Calculated properties

* NbMnIrAl (space group F-43m), (110) surface, 8.6 Å film: DFT-PBEsol specific surface energy 2.5 J/m^2
* BaMgAuGa2 (space group Imm2), (010) surface, 11.4 Å film: DFT-HSE06 (remark: doubtful: it includes the strain energy of another functional's geometry) specific surface energy 0.8 J/m^2
* SnHgS2 (space group P-1), (010) surface, 10.4 Å film: r2SCAN+SOC (remark: doubtful: it includes the strain energy of another functional's geometry) specific surface energy 0.4 J/m^2
* rhombohedral ordered Sn0.25Ge0.75 (space group R-3), (11-20) face, 15.5 Å thick film: DFT (LDA) (remark: doubtful: it includes the strain energy of another functional's geometry) specific surface energy 0.8 J/m^2
* monoclinic ordered LiBr0.5I0.5 (space group Cm), (010) face, 4.3 Å thick film: DFT-PBEsol specific surface energy 0.1 J/m^2
* Co3Al4 (space group R-3m), (0001) surface, 6.4 Å film: DFT-PBEsol specific surface energy 1.9 J/m^2
* TiNbSb (space group P4/nmm), (001) surface, 17.6 Å film: r2SCAN+SOC specific surface energy 2.8 J/m^2
* trigonal Zr6CN2 (space group P-31m), (10-10) face, 4.9 Å thick film: DFT-r2SCAN specific surface energy 2.0 J/m^2
* trigonal LiTl2TiCl6 (space group P-3m1), (10-10) face, 11.9 Å thick film: DFT-PBEsol specific surface energy 0.1 J/m^2
* tetragonal TiNb2 (space group I4/mmm), (001) face, 9.6 Å thick film: optB88-vdW (remark: doubtful: it includes the strain energy of another functional's geometry) specific surface energy 2.5 J/m^2
* orthorhombic ScInMnSe3 (space group Cmcm), (110) face, 11.1 Å thick film: PET-OMat-S (machine-learned potential) (remark: not the ground state) specific surface energy 0.4 J/m^2
* monoclinic Co2Pt (space group C2/m), (100) face, 15.4 Å thick film: DFT-r2SCAN specific surface energy 2.2 J/m^2
* orthorhombic BeGeN2 (space group Pna21), (010) face, 14.8 Å thick film: vdW-DF2 (remark: doubtful: it includes the strain energy of another functional's geometry) specific surface energy 1.9 J/m^2
* orthorhombic Ba2CdAsBi (space group Cmc21), (110) face, 13.7 Å thick film: DFT-PBEsol specific surface energy 0.7 J/m^2
* orthorhombic Zr5In (space group Cmmm), (100) face, 8.8 Å thick film: DFT-r2SCAN specific surface energy 1.6 J/m^2
* Pt2SnBi (space group Pmmn), (001) surface, 14.8 Å film: WC (remark: doubtful: it includes the strain energy of another functional's geometry) specific surface energy 0.8 J/m^2